First-principles data

## Pt₃CoSi₄ [Pm, No. 6]
PET-OMat-S (machine-learned potential) results
formation energy per atom: -0.64 eV/atom

## CaGeSn₂O₆ [P4/mmm, No. 123]
PBE results
formation energy per atom: -1.53 eV/atom

## NaLiTaNbO6 [R3]
PBEsol results
formation energy per atom: -2.67 eV/atom

## Li₂ZrTeO₆ [R3, No. 146]
PBEsol results
formation energy per atom: -2.14 eV/atom

## InHgAsS₃ [Cc, No. 9]
PET-MAD-S 1.6 (machine-learned potential) results
formation energy per atom: -0.22 eV/atom

## InGaAlAs₃ [P3m1, No. 156]
PET-OMat-S (machine-learned potential) results
formation energy per atom: -0.32 eV/atom

## ordered Sn₀.₂₅Si₀.₂₅Ge₀.₅O₂ [C2/m, No. 12], C2/m chemical order, 33% hetero-pairs
r2SCAN results
formation energy per atom: -2.04 eV/atom

## ordered ScTe₀.₅Se₀.₅ [P3m1, No. 156]
PBE+D3(BJ) results
formation energy per atom: -1.26 eV/atom

## GdNb₂Fe₁₀ [Immm, No. 71]
PBE+U results
formation energy per atom: -0.01 eV/atom

## Fe₆PtCu [P4/mmm, No. 123]
r2SCAN results
remark: doubtful: it includes the strain energy of another functional's geometry
formation energy per atom: 0.01 eV/atom

## TaHf₂Si₃C₆ [P3m1, No. 156]
r2SCAN results
remark: doubtful: it includes the strain energy of another functional's geometry
formation energy per atom: -0.21 eV/atom

## NbWTe4 [P-6m2]
r²SCAN+rVV10 results
formation energy per atom: -0.30 eV/atom

## ordered Hf₀.₅Ti₀.₅C [P4/mmm, No. 123]
r2SCAN results
formation energy per atom: -1.04 eV/atom

## C2Si3 [C2/m]
LDA results
remark: doubtful: it includes the strain energy of another functional's geometry
formation energy per atom: 0.30 eV/atom

## TiNbCN [R3m, No. 160]
PBE results
formation energy per atom: -1.10 eV/atom

## BiInS2Te [Imm2]
PBE results
formation energy per atom: -0.24 eV/atom